ωB97M-V/SMD//B3LYP-D4 gives the aqueous oxidation of the Al-P bond of AlCl2(H2O)-PH2 (a cluster model of AlP) by H2O2 (3 further explicit waters, etchant at 1 mol/L, multistep oxidation) (remark: this method missed its lab check; the change with temperature is unreliable; probably too high, as this functional overestimates saddles with a long O-O bond; the metal has fewer neighbors than in many solids, so may react far more easily than its film; the metal may hold too few waters; ωB97M-V's barriers on metals are below measured ones) a Gibbs free energy of activation ΔG‡ at 80 °C for the greatest climb from the reactants or any previously reached minimum of 84.4 kJ mol⁻¹ and a log₁₀(k_TST/s⁻¹) per bond (80 °C, [etchant] = 1 M) of 0.4. B3LYP-D4/C-PCM with no outer waters gives aqueous [Sn(H3SiO4)(OH)(H2O)2] (seesaw, singlet, ligand bound by 1 O, protonated at O ×3; ligand, in any protonation state: silicate) an internuclear distance between the most positively charged H and the O bonded to it of 0.972 angstrom, a zero-point vibrational energy (ZPVE) of 285.2 kJ mol⁻¹ and a tin coordination number (CN) of 4. r2SCAN+rVV10 predicts that a surface Si atom (bonded to Si and 4 Ti, and to Ti of the adsorbate; 0.1 Å below the adsorbate-free surface's top heavy atom; one of 2 alike) beside intact adsorbed TiF4 on pristine (001) facet of C54-type TiSi2 (surface concentration Γ = 0.64 nm⁻²) (remark: the thin slab distorts; the surface is metastable, as it has a lower form) has a Si-Si bond distance of 2.51 angstrom, a length of the shortest silicon–titanium bond of 2.51 angstrom, a maximum bond distance r_max(Si–Ti) of 2.77 angstrom and a Si–Ti bond length to the adsorbate of 2.64 angstrom. DFT-HSE06 predicts that Tc on Ti's site in tetragonal SrTiO3 (I4/mcm) (net spin 1 μB at charge +2 and 2 μB at charge +1) (remark: depends on the cell's size; may include a distortion of the host itself; such energies were too low in their lab check) has a photon energy of vertical emission on electron capture at charge +2, if radiative of 0.97 eV, a vertical photoionisation energy for electron release from charge state +1 of 2.81 eV, a vertical optical emission energy, defect to valence band, charge +1 before capture of 0.55 eV and a vertical absorption energy for exciting a valence band electron to the defect at charge +2 of 2.39 eV. TASK on r2SCAN+rVV10 geometries gives the TiN/Al0.67Sc0.33N/TiN stack in short circuit ((0001)-oriented wurtzite film, Ti-terminated (111) electrodes) (8 cation planes thick, ordered alloy with zigzag chains of the rarer cation, rock-salt TiN strained to fit the film, abrupt single-domain model, with Sc in place of all the outermost cations at its top interface, at the top electrode) (remark: the same calculation in r2SCAN+rVV10 missed its lab check; the electrode is strained by up to 5.6%; carriers spilled into the film in r2SCAN+rVV10, so barriers and fields reflect a pinned band edge, not the interface; includes any change in the interface's bonding) an n-type Schottky barrier for P away from the electrode relative to P toward it of -2.43 eV. HSE06+rVV10 on r2SCAN+rVV10 geometries predicts that lone strontium atom on a free-standing one-layer 1T-PtS2 membrane with two S vacancies, one in each face and as near each other as possible (remark: the same calculation in r2SCAN+rVV10 missed its lab check; the empty opening is metastable) has a −ΔE_ads at the most stable site, relative to the free atom of 5.21 eV, an energy of the transition state for crossing the sheet, with the free atom as zero of -2.79 eV, a most favorable site energy, adatom on the perfect sheet as reference of -2.31 eV and a transition-state energy for passing through the sheet, relative to an adatom on the pristine sheet of 0.10 eV. B3LYP-D4/C-PCM gives NH3-promoted hydrolytic cleavage of the Si–N bond of Si(OSiH3)2(NH2)-NHSiH3 (a cluster representing silicon oxynitride) in water (with 3 extra explicit water molecules and 1 M etchant, via an associative route) (remark: this method missed its lab check; probably overstates the barrier, as another protonated group would leave first; ωB97M-V's Si-N barriers are far below those from measured etch rates) a G(top) − G(bottom) at 25 °C for the two points that set the ωB97M-V barrier of 30.7 kJ mol⁻¹. DFT (LDA) predicts that wurtzite ZnO with Be on 8.33% of the cation sites ((0001) film at +1% biaxial strain, one quasi-random Zn44Be4O48 cell, lowest unconstrained path found for polarization reversal in 48 formula units) (remark: not checked against measurements) has a polarization switching barrier of 60.4 meV per formula unit.